First-principles data

- rutile GeO2 in P42/mnm, Sc on Ge's site, net spin 1 μB at charge 0 and 0 μB at charge -1: HISS (remark: from an extrapolated curve; such values missed their lab check) relaxation energy in charge state 0, from the equilibrium geometry of charge state -1 1.39 eV, Huang-Rhys parameter for charge state 0, from the relaxed geometry of charge state -1 30
- dissociation of adsorbed Ta(CH3)3Cl2 into adsorbed Ta(CH3)2Cl2 and CH3 on Si-terminated TaSi2(10-12) with 17.7 preadsorbed Ta atoms per nm², periodic surface cell of 1.53 square nanometres: harmonic transition-state theory on optB88-vdW//rev-vdW-DF2 (remark: the same calculation in rev-vdW-DF2 missed its lab check on clean surfaces' barriers; the surface itself rearranges; it may split as it lands; the layer has a lower arrangement that the search missed; the saddle is mainly another motion than the bond's breaking; may be too fast, as any rise to the separated fragments isn't counted) log10 of the forward rate coefficient in s⁻¹ at 200 °C 8.9, log10 of the forward rate coefficient in s⁻¹ at 300 °C 9.7, log10 of the forward rate coefficient in s⁻¹ at 400 °C 10.3
- [Cu(CN)2(H2O)]⁻ anion in water, T-shaped, singlet, ligand bound by 2 C; ligand, in any protonation state: cyanide: ωB97M-V/SMD//B3LYP-D4 with no outer waters highest occupied orbital eigenvalue εH -8.971 eV, ε_LUMO (orbital may be diffuse) 1.038 eV, solvation energy ΔE_solv in implicit solvent -223.1 kJ/mol, dipole moment about the center of mass 6.51 D
- single B atom inserted into amorphous Ta36Si14N50, cell-averaged, highest barrier point of the easiest cell-spanning diffusion path: r²SCAN (remark: a learned potential made the glass) B–host nearest-neighbor distance 1.61 angstrom, boron coordination number 5.3
- Ru in P63/mmc, ordered alloy formed by replacing 1 out of every 16 Ru atoms with Be, Ru15Be (P-6m2), uncharged cell: r²SCAN average cell edge a reduced to the host unit cell 2.694 angstrom, average lattice parameter c referred to the host unit cell 4.234 angstrom
- 4H-SiC(0001) with one OH on every top-layer Si atom, ordered monolayer of the aminosilane C14H16F17NSi (O-H* + R-SiMe2(NMe2) → O-SiMe2R* + HNMe2, R = 1H,1H,2H,2H-perfluorodecyl), areal density 2.04 nm⁻², 1-molecule supercell: r2SCAN+rVV10 on rev-vdW-DF2 geometries (remark: this kind of calculation missed its lab check; on the hexagonally stacked one of this polytype's two terraces; such changes were mostly too negative; the uncoated slab has two close forms, which differ in work function; the reference surface relaxed to a lower form) change in work function after coating, taken as the vacuum-level step with band bending neglected 0.27 eV
- zinc-blende GaSb in F-43m, point defect H_i, charge +1, C3v symmetry, local vibrational mode: the highest of 2, mainly a stretch of Sb-H: RPBE at r2SCAN's lattice (remark: rough, as the stretch pulls hard on its neighbours) harmonic frequency calculated in the 64-atom host supercell with one k-point 1716 cm-1
- F-covered Cu(100) at a coverage of 23.7 F atoms/nm², starting from the clean surface, removal of one surface atom as CuF(g), in-plane supercell area: 1.01 nm2: r2SCAN+rVV10 (remark: not checked against measurements; a rebuilt layer, which a real surface needn't reach; an upper bound) ΔE_removal at the most favorable site found, with any ligands drawn from the surface 3.65 eV
- amorphous SiO2 with a surface concentration of 1.4 free –OH sites/nm², etch step (*O)3Si(OH) + HF(g) + H2O(g) → (*O)2SiF(OH) + *OH + H2O(g) (HF breaking the Si-O back bond, with H2O as the proton's relay), Si site, reactant r(Si-O) = 1.62, 1.63, 1.65, 1.66 Å, rupture of the 1.66 Å bond, A_cell = 1.45 nm²: rev-vdW-DF2//r2SCAN+rVV10 (remark: r2SCAN+rVV10 missed its lab check on barriers; one patch of a glass that a learned potential made; one site of one small amorphous model; the surface is metastable, as it has a lower form) E_act (adsorbed reactants → TS) 0.61 eV
- gaseous Mo(SiHCl2)I3: r2SCAN-D4//ωB97X-D3(BJ) (remark: the singlet is spin-contaminated, so the true gap may be twice this) ΔE(triplet → singlet) 35.2 kJ/mol
- monoclinic ZrO2, point defect Ru_Zr, charge +2, spin 1, about C1 symmetry, nucleus: O with 1 Ru at 2.01 Å and 3 Zr at 2.21 to 2.34 Å, 2.01 Å from the atom with the most spin: HSE (remark: the ground state is unsure) ¹⁷O isotropic hyperfine coupling constant -2.84 MHz, anisotropic ¹⁷O hyperfine coupling constant b (A∥ = a + 2b) 4.74 MHz, nuclear quadrupole coupling constant of ¹⁷O -6.88 MHz, quadrupole asymmetry parameter 0.18, Voronoi spin population of the atom 0.046 electrons, s-projected spin magnetization within the atom's PAW sphere 0.001 electrons
- the aqueous equilibrium [Ge(OH)6]²⁻ + C2H6O2 ⇌ [Ge(C2H4O2)(OH)4]²⁻ + 2 H2O, ligand, in any protonation state: ethylene glycol: r2SCAN-D4/SMD//B3LYP-D4 with 12 explicit outer waters (remark: not checked against measurements, and ωB97M-V/SMD's mean absolute error on binding constants is 2.5 log units) base-10 logarithm of the equilibrium constant at 25 °C 3.3